Computed values

1. Ga2PSb (space group I-42d), As substituting for P, 1 in 10: r2SCAN energy of substitution 0.08 eV
2. kesterite Cu₂ZnGeS₄ (space group I4̄, no. 82), point defect Ga_Cu (site 1 of 2), on 1 of 8 sublattice sites: r2SCAN (remark: doubtful) energy of substitution 1.78 eV
3. SrBi2O6 (space group P-31m), Hf substituting for Bi, 1 in 6: SevenNet-0+D3(BJ) (machine-learned potential) energy of substitution -6.78 eV
4. HfTiZn2 (space group P4/mmm), W substituting for Ti, 1 in 8: r2SCAN+SOC (remark: doubtful: it includes the strain energy of another functional's geometry) energy of substitution 1.87 eV
5. Ba₂LaNbO₆ (space group C2/m, no. 12), point defect Ga_Nb, on 1 of 4 sublattice sites: PBEsol energy of substitution 7.77 eV
6. Ca4PdAg (space group P4/mcc), Zn substituting for Pd, 1 in 4: r2SCAN+rVV10 energy of substitution 1.05 eV
7. In₃Ga₃AlAs₇ (space group Cm, no. 8), point defect Zn_Ga (site 2 of 3), on 1 of 9 sublattice sites: r2SCAN+rVV10 (remark: doubtful) energy of substitution 0.71 eV
8. HgPo (space group P3₁21, no. 152), point defect Ga_Hg, on 1 of 12 sublattice sites: HSE06 energy of substitution 0.46 eV